With LAK on r2SCAN geometries, we obtain for an O atom (bonded to 3 In; 3.23 Å from the defect) at an O vacancy holding one H (charge -1; as H on metal; the missing O was bonded to 3 In; nearest metals In at 2.1 Å, In at 2.2 Å, In at 2.3 Å, In at 2.6 Å and In at 3.6 Å) in a-InGaZnO (In:Ga:Zn = 10:1:1) (remark: such values missed their lab check; a learned potential made the glass; it may ionize in a larger cell; metals trap two of the electrons, and in HSE06 such forms are almost never as stable as charge +1) a ¹⁷O quadrupole coupling constant (C_Q) of 3.52 MHz. With PBEsol ΔSCF on HSE06 geometries, we obtain for an As atom (bonded to 1 H at 1.50 Å, 1 As at 2.48 Å, 1 Ga at 2.57 Å and 1 In at 2.66 Å; 1.4 Å into the In0.5Ga0.5As from the interface) in a stack of Al2O3 on In0.5Ga0.5As(001) with As termination (remark: atoms' shifts narrowly missed their lab check; one small model of the interface; the alloy is an ordered stand-in) an As 3d binding energy shift relative to the average inside the In0.5Ga0.5As layer of 0.80 eV, an initial-state (IS) term of the As 3d core-level shift (CLS) with the mean line inside the In0.5Ga0.5As set to zero of 0.60 eV and a final-state part of the As 3d CLS (vs. In0.5Ga0.5As interior mean) of 0.20 eV.